Computed values

Formula  Symmetry  System  Method  Remark  Result
monoclinic gallium oxide  -  Ga-site Y, in its lowest form at each charge  DD-r²SCAN  not checked against measurements  relaxation volume of the defect with charge 0 12.9 Å3; slope of the defect formation energy versus biaxial strain in the (001) plane (tensile positive) for charge state 0 -250 meV/%; slope of defect formation energy vs. axial tensile strain, uniaxial stress in the [100] direction, q = 0 -51 meV/%
m-hafnium oxide  -  C–Cu complex (C(O)–Cuᵢ), in its lowest form at each charge  HSE  not checked against measurements  relaxation volume of the defect with charge 0 10.7 Å3
silicon-I  -  interstitial Cd atom, in its lowest form at each charge  r²SCAN  -  relaxation volume (charge state +2, electron reservoir at the VBM) 19.6 Å3; relaxation volume at charge +2, Fermi level at the bottom of the conduction band 14.0 Å3; strain derivative of the defect formation energy, dE_f/dε, for biaxial tension in the (001) plane, q = +2, EF at the VBM -150 meV/%; rate of change of formation energy with axial tensile strain, stress applied along [110] only, charge +2, electron chemical potential at the valence band maximum -70 meV/%
fcc Ir  Fm-3m  Al on Ir's site next to a vacancy of Ir, in the lowest form on its migration path  r²SCAN  the same calculation in PBEsol missed its lab check  Ω_rel -5.6 Å3
quartz (silica)  P3₂21  C–Cu complex (C(Si)–Cuᵢ), in its lowest form at each charge  DD-r²SCAN  not checked against measurements  relaxation volume (charge state +2, electron reservoir at the VBM) -12.4 Å3; relaxation volume at charge +2, Fermi level at the bottom of the conduction band 28.9 Å3
θ-alumina  -  N–vacancy complex (N(O)–Vac(Al)), in its lowest form at each charge  DD-r²SCAN  not checked against measurements  relaxation volume (charge state -2, electron reservoir at the VBM) -0.6 Å3; relaxation volume at charge -2, Fermi level at the bottom of the conduction band -15.1 Å3
diamond-cubic Ge  Fd-3m  interstitial Mn, in the lowest form on its migration path  HSE  the same calculation in r2SCAN missed its lab check  relaxation volume (charge state +2, electron reservoir at the VBM) 17.0 Å3; relaxation volume at charge +2, Fermi level at the bottom of the conduction band 33.2 Å3
zinc blende Si₀.₅Ge₀.₅  -  interstitial Mn atom, an ordered alloy, in its lowest form at each charge  HSE  not checked against measurements  relaxation volume (charge state +1, electron reservoir at the VBM) 9.5 Å3; relaxation volume at charge +1, Fermi level at the bottom of the conduction band 6.7 Å3; strain derivative of the defect formation energy, dE_f/dε, for biaxial tension in the (001) plane, q = +1, EF at the VBM -66 meV/%; strain derivative of the defect formation energy for uniaxial stress along [110] (tensile strain positive), charge state +1, EF at the VBM, minimum over defect orientations -36 meV/%; maximum strain derivative of the defect formation energy over orientations, uniaxial tension along [110], charge state +1, Fermi level at the VBM -27 meV/%
C  Fd-3m  Rh on C's site, in its lowest form at each charge  DD-r²SCAN  -  relaxation volume (charge state +1, electron reservoir at the VBM) 11.5 Å3; relaxation volume at charge +1, Fermi level at the bottom of the conduction band 12.4 Å3; strain derivative of the defect formation energy, dE_f/dε, for biaxial tension in the (001) plane, q = +1, EF at the VBM -603 meV/%; rate of change of formation energy with axial tensile strain, stress applied along [110] only, charge +1, electron chemical potential at the valence band maximum -298 meV/%
2H-aluminum nitride  -  aluminum–nitrogen divacancy (Vac(Al)–Vac(N)), in its lowest form at each charge  HSE  not checked against measurements  relaxation volume (charge state -1, electron reservoir at the VBM) 4.5 Å3; relaxation volume at charge -1, Fermi level at the bottom of the conduction band -2.5 Å3; strain derivative of the defect formation energy, dE_f/dε, for biaxial tension in the (001) plane, q = -1, EF at the VBM -230 meV/%; strain derivative of the defect formation energy for uniaxial stress along [100] (tensile strain positive), charge state -1, EF at the VBM, minimum over defect orientations -83 meV/%; maximum strain derivative of the defect formation energy over orientations, uniaxial tension along [100], charge state -1, Fermi level at the VBM -80 meV/%
cubic indium phosphide  F-43m  interstitial Cl atom, in the lowest form on its migration path  HSE  the same calculation in r2SCAN missed its lab check  relaxation volume (charge state +1, electron reservoir at the VBM) 25.7 Å3; relaxation volume at charge +1, Fermi level at the bottom of the conduction band 39.9 Å3
body-centered cubic molybdenum  -  substitutional Nb impurity  r²SCAN  the same calculation in PBEsol missed its lab check  Ω_rel 2.0 Å3; formation energy sensitivity to equibiaxial tensile strain in the (110) plane, ∂E_form/∂ε -39 meV/%; ∂E_form/∂ε for [100] uniaxial loading with free lateral relaxation, tensile strain positive -18 meV/%
TiN  Fm-3m  interstitial S, most stable site, S takes a site of N and pushes that atom out, S next to 6 Ti and 6 N, host N displaced off the lattice sites  r²SCAN  rough, from a coarse k-mesh  Ω_rel 22.6 Å3
3C-SiC  F-43m  interstitial Ca, in the lowest form on its migration path  HSE  a rival form or path lies close; not checked against measurements  relaxation volume (charge state +2, electron reservoir at the VBM) 20.7 Å3; relaxation volume at charge +2, Fermi level at the bottom of the conduction band 19.9 Å3
rutile germanium dioxide  P4₂/mnm  interstitial C atom, in the lowest form on its migration path  r²SCAN  not checked against measurements  relaxation volume (charge state +2, electron reservoir at the VBM) 11.1 Å3; relaxation volume at charge +2, Fermi level at the bottom of the conduction band 27.6 Å3
PtAl2  Fm-3m  interstitial N, most stable site, N next to 4 Al and 1 Pt  r²SCAN  rough, from a coarse k-mesh  Ω_rel 7.2 Å3
hafnon (hafnium silicate)  -  vacancy–H complex (Vac(Hf)–Hᵢ), in its lowest form at each charge  r²SCAN  not checked against measurements  relaxation volume (charge state -3, electron reservoir at the VBM) 8.9 Å3; relaxation volume at charge -3, Fermi level at the bottom of the conduction band -3.0 Å3; strain derivative of the defect formation energy, dE_f/dε, for biaxial tension in the (001) plane, q = -3, EF at the VBM -92 meV/%; strain derivative of the defect formation energy for uniaxial stress along [100] (tensile strain positive), charge state -3, EF at the VBM, minimum over defect orientations -50 meV/%; maximum strain derivative of the defect formation energy over orientations, uniaxial tension along [100], charge state -3, Fermi level at the VBM -37 meV/%
dinickel silicide  Pnma  Si-site B  r²SCAN  -  point-defect relaxation volume from a 192-site supercell calculation -5.5 Å3; d_min(defect–Ni) 2.06 Å; off-center displacement of the B defect atom 0.14 Å; Bader charge of the B defect atom -0.19 e
cobalt monosilicide  P2₁3  Si-site Ge  r²SCAN  -  point-defect relaxation volume from a 216-site supercell calculation 2.9 Å3; d_min(defect–Co) 2.33 Å; Bader charge of the Ge defect atom 0.18 e
cassiterite (tin dioxide)  -  Sn-site W, in its lowest form at each charge  HSE  not checked against measurements  relaxation volume (charge state +2, electron reservoir at the VBM) -4.0 Å3; relaxation volume at charge +2, Fermi level at the bottom of the conduction band 13.7 Å3; strain derivative of the defect formation energy, dE_f/dε, for biaxial tension in the (001) plane, q = +2, EF at the VBM 56 meV/%; rate of change of formation energy with axial tensile strain, stress applied along [100] only, charge +2, electron chemical potential at the valence band maximum 12 meV/%
titanium disilicide  Fddd  interstitial P atom, most stable site, P takes a site of Si and pushes that atom out, P next to 4 Si and 4 Ti, host Si displaced off the lattice sites  r²SCAN  rough, from a coarse k-mesh  Ω_rel 16.9 Å3
L12 Al3Sc  Pm-3m  Rh on Al's site  GGA-PBEsol  not checked against measurements  Ω_rel -3.1 Å3; (dE_f/dε_∥)_min over orientations, (001) biaxial strain, tension positive 2 meV/%; biaxial strain coefficient of the defect formation energy ((001) plane, tensile positive), highest value over all orientations 41 meV/%; strain sensitivity of the defect formation energy under [100] uniaxial tensile stress, signed minimum over orientations 1 meV/%; rate of change of the formation energy with uniaxial-stress tensile strain along [100], highest value over orientations 32 meV/%
anatase titanium dioxide  -  Ti-site Cu, in its lowest form at each charge  HSE  not checked against measurements  relaxation volume (charge state -2, electron reservoir at the VBM) 3.4 Å3; relaxation volume at charge -2, Fermi level at the bottom of the conduction band 3.8 Å3
ordered Hf₀.₅Zr₀.₅O₂  Pc  interstitial N atom, an ordered alloy, in the lowest form on its migration path  r²SCAN  a rival form or path lies close; not checked against measurements  relaxation volume (charge state +3, electron reservoir at the VBM) 9.8 Å3; relaxation volume at charge +3, Fermi level at the bottom of the conduction band 16.1 Å3
titanium trialuminide  I4/mmm  Oᵢ diffusion, at the highest saddle for diffusion in three dimensions, O next to 2 Al  r²SCAN  rough, from a coarse k-mesh  Ω_rel 8.1 Å3
hexagonal lanthanum oxide  -  La-site Bi, in its lowest form at each charge  HSE  not checked against measurements  relaxation volume of the defect with charge 0 0.2 Å3; slope of the defect formation energy versus biaxial strain in the (001) plane (tensile positive) for charge state 0 9 meV/%; slope of defect formation energy vs. axial tensile strain, uniaxial stress in the [100] direction, q = 0 2 meV/%
bixbyite In2O3  Ia-3  Y on In's site next to a vacancy of In, in the lowest form on its migration path  HSE  a rival form or path lies close; not checked against measurements  relaxation volume (charge state -3, electron reservoir at the VBM) 14.4 Å3; relaxation volume at charge -3, Fermi level at the bottom of the conduction band -3.4 Å3
θ-copper dialuminide  I4/mcm  Cu-site Mn  GGA-PBEsol  not checked against measurements  Ω_rel -1.0 Å3; site-projected magnetic moment at the solute, μ_solute 1.1 Bohr magnetons; total magnetization change on defect formation 1.3 Bohr magnetons; formation energy sensitivity to equibiaxial tensile strain in the (001) plane, ∂E_form/∂ε -25 meV/%; ∂E_form/∂ε for [100] uniaxial loading with free lateral relaxation, tensile strain positive -8 meV/%
IGZO  P2/m  oxygen–zinc divacancy (Vac(O)–Vac(Zn)), with its cations ordered, in its lowest form at each charge  DD-r²SCAN  not checked against measurements  relaxation volume (charge state +2, electron reservoir at the VBM) 2.4 Å3; relaxation volume at charge +2, Fermi level at the bottom of the conduction band 9.8 Å3; strain derivative of the defect formation energy, dE_f/dε, for biaxial tension in the (001) plane, q = +2, EF at the VBM -42 meV/%; rate of change of formation energy with axial tensile strain, stress applied along [100] only, charge +2, electron chemical potential at the valence band maximum -83 meV/%
alpha-titanium  -  W-vacancy complex (W(Ti)–Vac(Ti)), in the lowest form on its migration path  r²SCAN  a rival form or path lies close; the same calculation in PBEsol missed its lab check  Ω_rel -9.1 Å3
B2 ruthenium aluminide  -  Al-site S  GGA-PBEsol  not checked against measurements  Ω_rel -2.7 Å3; formation energy sensitivity to equibiaxial tensile strain in the (001) plane, ∂E_form/∂ε 38 meV/%; ∂E_form/∂ε for [100] uniaxial loading with free lateral relaxation, tensile strain positive 13 meV/%
beta-silicon nitride  -  O–P complex (O(N)–P(Si)), in its lowest form at each charge  HSE  the pair may not be bound; not checked against measurements  relaxation volume (charge state +2, electron reservoir at the VBM) -3.0 Å3; relaxation volume at charge +2, Fermi level at the bottom of the conduction band 1.4 Å3; strain derivative of the defect formation energy, dE_f/dε, for biaxial tension in the (001) plane, q = +2, EF at the VBM 50 meV/%; strain derivative of the defect formation energy for uniaxial stress along [100] (tensile strain positive), charge state +2, EF at the VBM, minimum over defect orientations 2 meV/%; maximum strain derivative of the defect formation energy over orientations, uniaxial tension along [100], charge state +2, Fermi level at the VBM 23 meV/%